With r2SCAN, we obtain for an In atom (bonded to 5 O; to 6 O without the defect; 3.30 Å from the defect) at interstitial H (charge -1; as H on metal; nearest metals In at 1.9 Å, In at 2.0 Å, Ga at 2.7 Å, In at 3.1 Å and Zn at 3.2 Å) in amorphous 2:3:1 indium-gallium-zinc oxide (remark: such values missed their lab check, which had only other elements; a learned potential made the glass; usually not the lowest form at this charge; includes a lasting rearrangement of the glass) a quadrupole coupling C_Q of ¹¹⁵In of -197 MHz and a field-gradient asymmetry η of 0.56.

With RPBE-D3(0) on r2SCAN+rVV10 geometries, we obtain for one N atom on free-standing monolayer h-BN with a four-atom hole (one N and its three neighbours) whose 6 rim atoms each carry one H (remark: barely checked against measurements; a lower state that displaces an atom of the sheet isn't counted) a binding energy (at its deepest site, against the free atom, positive if bound) of 1.85 eV, an energy relative to ½ N2 (at its deepest site) of 3.18 eV and an energy relative to an adatom on the pristine sheet (at its deepest site) of -1.44 eV.

With r2SCAN+rVV10, we obtain for H(i) in stibnite antimony trisulfide a distance from the H atom to its nearest neighbour, S (charge +1) of 1.36 Å and a distance from the H atom to its nearest neighbour, Sb (charge -1) of 1.77 Å.

Calculations on the reaction O-H* + Ta(NtBu)(NMe2)3 → O-Ta(NtBu)(NMe2)2* + HNMe2 (first ligand exchange) on α-cristobalite SiO2(101) with 4.9 single silanols per nm² (1.63 nm² cell) with HSE06-D3(BJ)//r2SCAN+rVV10 yield a calculated gap of the thin slab with its surface states (before the step) of 7.76 eV, a highest occupied level of the slab (before the step, relative to vacuum) of -9.20 eV, a lowest unoccupied level of the slab (before the step, relative to vacuum) of -1.44 eV, a calculated gap of the thin slab with its surface states (at the transition state) of 5.04 eV, a calculated gap of the thin slab with its surface states (after the step, with any gaseous product gone) of 5.21 eV and a highest occupied level of the slab (after the step, with any gaseous product gone, relative to vacuum) of -6.06 eV.

With PBEsol on rescaled r2SCAN geometries, we obtain for a free-standing 0.44 nm thick (100) film of TaN (Fm-3m) (2 atomic layers, 300 K, current along [001]) (remark: not checked against measurements) a ballistic conductance per width of 8.94 G₀/nm, a ballistic conductance per cross-sectional area of 1.58 ×10¹⁵ S/m², a ratio to the bulk's ballistic conductance per area of 1.06 and a ratio to the bulk's conductivity (at the same constant relaxation time) of 0.871.

With optB88-vdW//rev-vdW-DF2, we obtain for Rh(CH2CHCH2)(CO)2* → Rh(CO)2* + CH2CHCH2* on Rh(111) precovered with 9.9 H atoms/nm² (1.01 nm² cell) (remark: the same calculation in rev-vdW-DF2 missed its lab check on clean surfaces' barriers; the barrier may be too high, as the path starts above the reactants' lowest state) an activation barrier from the adsorbed reactant of 1.54 eV, an energy of the transition state relative to the gas-phase reactant of -1.50 eV and an energy of the transition state less that on the clean surface, both relative to the gas of 1.15 eV.

Calculations on [La(NO3)(H2O)7]²⁺(aq) ⇌ [La(NO3)(OH)(H2O)6]⁺(aq) + H⁺(aq) (ligand, in any protonation state: nitrate) with LC-ωPBE-D3(BJ)/SMD//B3LYP-D4 with no outer waters and a literature proton hydration energy (remark: the same calculation in ωB97M-V/SMD missed its lab check; the method's mean absolute error on like measurements is 4.1 log units) yield a pKa at 25 °C of 13.7.

With r2SCAN, we obtain for an H atom (neighbours Ga at 1.63 Å (which has 3 O), In at 2.36 Å (5 O); nearest O at 2.60 and 2.65 Å) at an O vacancy holding one H (charge 0; as H on metal; the missing O was bonded to 1 In and 2 Ga; nearest metals Ga at 1.8 Å, Ga at 2.2 Å, In at 2.2 Å, Ga at 2.9 Å and Ga at 3.3 Å) in amorphous In-Ga oxide (In:Ga = 1:5) (remark: a learned potential made the glass; it may ionize in a larger cell; this form is never the stable one in HSE06) a net s spin on the atom (in its PAW sphere) of 0.001 electrons.